DFT results

compound  symmetry  method  ΔEf [eV/atom]  experimental value
Cs2NaNdF6  Fm-3m  DFT-r2SCAN  -3.52  -
KNbO6Te  #46  DFT-r2SCAN  -2.04  -
gratonite As4Pb9S15  -  r2SCAN+rVV10  -0.50  -
KSb3Se8Sm2  #62  r2SCAN+rVV10  -1.15  -
NaPSn  #156  r2SCAN+rVV10  -0.39  -
Ag3Se4TlV  #215  r2SCAN+rVV10  -0.34  -
Al2Ni2Y  #139  DFT-r2SCAN  -0.59  -
C6H18Cl4N2Pt  #14  r2SCAN+rVV10  -0.37  -
La2Cu4InSn3  P-4m2  DFT-r2SCAN  -0.50  -
BiNiTm  #216  DFT-r2SCAN  -0.76  -
CrCs3O4  #5  r2SCAN+U  -1.95  CrCs3O4 (phase not stated): formation enthalpy -1543.1 kJ/mol
DyNi12B6  R-3m  DFT-r2SCAN  -0.40  -
As4Mn2TiV  #10  DFT-r2SCAN  -0.64  -
FeIn3Y2  #194  DFT-r2SCAN  -0.35  -
F9O6Y7  #5  DFT-r2SCAN  -4.25  -
InNb6Sn  #200  DFT-r2SCAN  -0.14  -
Li3MgO6Rh2  #12  DFT-r2SCAN  -1.78  -
BH2Li  #8  DFT-r2SCAN  -0.34  -
TaNbPd4  Pmmm  DFT-r2SCAN  -0.45  -
Au12MnPd3  #123  DFT-r2SCAN  -0.12  -
Zn3MnCr8Te16  R3m  r2SCAN+rVV10  -0.48  -
Fe3RuTa4  #123  DFT-r2SCAN  -0.15  -
AgCa4Rh  #123  DFT-r2SCAN  -0.22  -
AsCLiMnO7  #4  r2SCAN+U  -1.67  -